1. baddeleyite (zirconia), iron-for-zirconium substitution, charge +1, spin 5/2, about C1 symmetry, nucleus: Zr with 7 O at 2.04 to 2.29 Å, 3.15 Å from the atom with the most spin: PBEsol on HSE06 geometries (remark: hardly checked against measurements for such a metal; not a gapped ground state in this method; the isotropic part is numerically unsure by about 3 MHz; the isotropic part lacks core polarization) isotropic hyperfine parameter a for zirconium-91 -2.79 MHz